{"compound": "Mg2TiGeO6", "space_group": "R3", "system": "+1.6% uniaxial strain along [0001]", "method": "GGA-PBEsol", "hole effective mass (harmonic mean over directions) [m₀]": 1.443, "energy relative to the unstrained structure [meV per atom]": 1.867, "longitudinal stress in uniaxial tension (+) or compression (−) [GPa]": 3.866}
{"compound": "KBiZr2O6", "space_group": "P4/mmm", "method": "optB88-vdW", "remark": "doubtful", "hole effective mass (harmonic mean over directions) [m₀]": 1.836}
{"compound": "ordered In0.25Ga0.75Se0.75S0.25", "space_group": "P3m1, trigonal", "method": "r²SCAN+rVV10", "hole effective mass (harmonic mean over directions) [m₀]": 0.327}
{"compound": "ordered GaSe0.5S0.5", "space_group": "P63mc, hexagonal", "system": "+1% uniaxial strain along [1-100]", "method": "PBE+D3(BJ)", "hole effective mass (harmonic mean over directions) [m₀]": 0.312, "energy relative to the unstrained structure [meV per atom]": 0.580, "longitudinal stress in uniaxial tension (+) or compression (−) [GPa]": 0.914}
{"compound": "Al2Sc3N5", "space_group": "C2/m", "method": "GGA-PBEsol", "hole effective mass (harmonic mean over directions) [m₀]": 0.418}
{"compound": "Pb4GeSeTe4", "space_group": "R3m, rhombohedral", "system": "+1.6% biaxial strain in the (0001) plane", "method": "GGA-PBEsol", "hole effective mass (harmonic mean over directions) [m₀]": 0.105, "energy relative to the unstrained structure [meV per atom]": 3.111, "average in-plane stress (tensile positive) [GPa]": 1.031}
{"compound": "BeBrCl", "space_group": "Ima2", "system": "-2% uniaxial strain along [001]", "method": "PBE+D3(BJ)", "remark": "doubtful", "hole effective mass (harmonic mean over directions) [m₀]": 3.295}
{"compound": "CsCl-type caesium bromide", "space_group": "Pm-3m, cubic", "system": "at 2 GPa", "method": "PBE+D3(BJ)", "hole effective mass (harmonic mean over directions) [m₀]": 0.972}
{"compound": "Na2H8AsPO10", "space_group": "Pm, monoclinic", "system": "at 3 GPa", "method": "GGA-PBEsol", "remark": "doubtful", "hole effective mass (harmonic mean over directions) [m₀]": 3.585}
{"compound": "FeLa2NaO6", "space_group": "R-3, rhombohedral", "system": "+1% biaxial strain in the (11-20) plane", "method": "GGA-PBEsol", "hole effective mass (harmonic mean over directions) [m₀]": 4.171, "largest on-site spin moment [μ_B]": 2.319, "energy relative to the unstrained structure [meV per atom]": 1.336, "average in-plane stress (tensile positive) [GPa]": 1.714}
{"compound": "ZnMg6O7", "space_group": "R-3m, rhombohedral", "system": "-0.5% biaxial strain in the (11-20) plane", "method": "GGA-PBE", "hole effective mass (harmonic mean over directions) [m₀]": 1.792, "energy relative to the unstrained structure [meV per atom]": 0.632, "average in-plane stress (tensile positive) [GPa]": -1.799}
{"compound": "Ta2LuYO8", "space_group": "C2, monoclinic", "system": "+3% uniaxial strain along [010]", "method": "GGA-PBEsol", "hole effective mass (harmonic mean over directions) [m₀]": 1.855, "energy relative to the unstrained structure [meV per atom]": 6.155, "longitudinal stress in uniaxial tension (+) or compression (−) [GPa]": 5.642}
{"compound": "ordered In0.25Al0.75P0.5As0.5", "space_group": "Pm, monoclinic", "system": "+2.4% biaxial strain in the (001) plane", "method": "PBE+D3(BJ)", "hole effective mass (harmonic mean over directions) [m₀]": 0.213, "energy relative to the unstrained structure [meV per atom]": 12.51, "average in-plane stress (tensile positive) [GPa]": 3.542}
{"compound": "sodium indate (NaInO2)", "space_group": "R-3m, rhombohedral", "system": "+2.4% biaxial strain in the (0001) plane, other dimensions held", "method": "GLLB-SC", "remark": "doubtful", "hole effective mass (harmonic mean over directions) [m₀]": 2.355}
{"compound": "Al4GaScN6", "space_group": "Cm, monoclinic", "method": "GGA-PBE", "remark": "doubtful", "hole effective mass (harmonic mean over directions) [m₀]": 1.138}
{"compound": "CdZnW2O8", "space_group": "P2", "system": "+3% shear strain between [001] and [010]", "method": "GGA-PBEsol", "remark": "doubtful", "hole effective mass (harmonic mean over directions) [m₀]": 1.077}
{"compound": "Sn2TiSiO8", "space_group": "C2/m, monoclinic", "method": "GGA-PBE", "hole effective mass (harmonic mean over directions) [m₀]": 1.661}
{"compound": "Ge3N2O3", "space_group": "Cmc21, orthorhombic", "method": "GGA-PBEsol", "remark": "doubtful", "hole effective mass (harmonic mean over directions) [m₀]": 0.963}
{"compound": "ordered GeS0.125Se0.375Te0.5", "space_group": "Pm, monoclinic", "method": "rev-vdW-DF2", "hole effective mass (harmonic mean over directions) [m₀]": 0.281}
{"compound": "ordered Mg0.5Zn0.5Si0.5Ge0.5O3", "space_group": "R3, rhombohedral", "system": "-3% biaxial strain in the (0001) plane", "method": "GGA-PBEsol", "remark": "doubtful", "hole effective mass (harmonic mean over directions) [m₀]": 1.742}
{"compound": "Al4GaInN6", "space_group": "Cm, monoclinic", "system": "-3% biaxial strain in the (010) plane", "method": "TPSS", "hole effective mass (harmonic mean over directions) [m₀]": 0.603}
{"compound": "In2GaScO6", "space_group": "R3, rhombohedral", "system": "+3.6% shear strain between [11-20] and [0001]", "method": "GGA-PBEsol", "remark": "doubtful", "hole effective mass (harmonic mean over directions) [m₀]": 1.957}
{"compound": "RbCuTiN2", "space_group": "P-4m2", "system": "+3% uniaxial strain along [100]", "method": "GGA-PBE", "hole effective mass (harmonic mean over directions) [m₀]": 1.199}
{"compound": "ordered Ge1.5Si1.5N4", "space_group": "C2, monoclinic", "system": "-3% uniaxial strain along [001], other dimensions held", "method": "GGA-PBEsol", "remark": "doubtful", "hole effective mass (harmonic mean over directions) [m₀]": 1.293}
{"compound": "ordered AlP0.75As0.25", "space_group": "Pm, monoclinic", "system": "+0.75% biaxial strain in the (100) plane", "method": "GGA-PBEsol", "remark": "doubtful", "hole effective mass (harmonic mean over directions) [m₀]": 0.326}
{"compound": "SnCdO2", "space_group": "P4mm", "method": "SCAN", "hole effective mass (harmonic mean over directions) [m₀]": 0.704}
{"compound": "ordered W0.25Mo0.75Se2", "space_group": "Pmm2, orthorhombic", "system": "+0.75% biaxial strain in the (010) plane", "method": "rev-vdW-DF2", "hole effective mass (harmonic mean over directions) [m₀]": 0.929, "energy relative to the unstrained structure [meV per atom]": 1.406, "average in-plane stress (tensile positive) [GPa]": 1.568}
{"compound": "ordered PbS0.5Se0.25Te0.25", "space_group": "Pm, monoclinic", "method": "LDA", "remark": "doubtful", "hole effective mass (harmonic mean over directions) [m₀]": 0.229}
{"compound": "Zn6S5Se", "space_group": "P3m1, trigonal", "system": "-3% biaxial strain in the (0001) plane, other dimensions held", "method": "GGA-PBE", "hole effective mass (harmonic mean over directions) [m₀]": 0.417}
{"compound": "SrCaHf2O6", "space_group": "I-42m", "method": "mBJ", "hole effective mass (harmonic mean over directions) [m₀]": 1.181}
{"compound": "GeTeO4", "space_group": "Cmmm, orthorhombic", "system": "at 5 GPa", "method": "PBE+SOC", "hole effective mass (harmonic mean over directions) [m₀]": 0.571}
{"compound": "Li5SbO5", "space_group": "C2/m, monoclinic", "system": "+3% uniaxial strain along [001], other dimensions held", "method": "GGA-PBEsol", "remark": "doubtful", "hole effective mass (harmonic mean over directions) [m₀]": 2.178}